| Crystal | Space group | Case | Functional | Substitutional energy [eV] |
|---|---|---|---|---|
| HfZr7N8 | C2/m, no. 12 | N-site Se (site 4 of 4), 1 in every 24 substituted | GGA-PBEsol | 4.09 |
| LaRu2In2B | P4/mmm | Ga substituting for B, 1 in 4 | GGA-PBEsol | 0.09 |
| CaTi2O4-type MgAl2O4 | - | Mg-site Ge, 1 in every 6 substituted | GGA-PBEsol | 4.85 |
| ferroelectric RbH2PO4 | - | O-site S (next to 1 H and 1 P), 1 in every 16 substituted | HSE | 3.09 |